Crystal  Space group  Theory  Theoretical band gap [eV]
Rb2PdSe2  Immm  r²SCAN+rVV10  1.12
orthorhombic WOI₂  Cmce  r²SCAN+rVV10  1.62
monoclinic Cu₂CoScO₅  Pc  r²SCAN+U  0.17
CaSc3O5  Cmcm  HSE06  0.00
cubic Cu₂GaGe  Fm3̄m  r2SCAN  0.00
Li2AgF6  C2/m  HSE06  1.93
monoclinic CoSnF₇  P2₁/c  HSE06+D3  4.38
tetragonal Cu₂FeGaS₄  I4̄2m  r2SCAN  0.35